[r²SCAN+rVV10] La3Cu3Bi4 [I-43d]: ρ_calc = 9.52 g/cm3, formation energy ΔE_cp relative to the most competing phases = 8 meV atom⁻¹, E_coh per atom = 4.31 eV/atom
[HSE06 hybrid DFT] Cu2CdGeTe2Se2 [C2]: calculated smallest valence-to-conduction band separation at the same k-point = 0.81 eV, calculated band gap with SOC = 0.67 eV, ρ_calc = 5.78 g/cm3, formation energy ΔE_cp relative to the most competing phases = 11 meV atom⁻¹
[r2SCAN meta-GGA] Ag6PdF12 [R-3]: shear modulus μ = 12 GPa, Young's modulus = 34 GPa
[r2SCAN meta-GGA] Sc2Rh5P2 [P4/mmm]: total magnetic moment per atom = 0.00 μ_B/atom